Computed values

tetragonal Mo2B (-2% (001) biaxial strain) was studied in r²SCAN, where its DOS within ~0.2 eV of EF equals 0.619 states/eV per atom, its total energy per atom referenced to zero strain equals 16.28 meV per atom and its ⟨σ∥⟩ (tension positive) equals -10.66 GPa.